Computed values

Formula & System & Method & Remark & Quadrupole coupling C_Q of ⁷¹Ga [MHz] \\
\hline
amorphous InGaZnO4 (cooled at 3 K/ps) & Ga atom (bonded to 4 O; 2.79 Å from the defect) at interstitial H (charge -1; as a hydroxyl; nearest metals Ga at 2.4 Å, Ga at 2.5 Å, Zn at 2.5 Å, Ga at 2.8 Å and In at 2.8 Å) & LAK on r2SCAN geometries & such values missed their lab check; a learned potential made the glass; the structure isn't a minimum in HSE06; metals trap two of the electrons, and in HSE06 such forms are almost never as stable as charge +1; includes a lasting rearrangement of the glass & -18.8 \\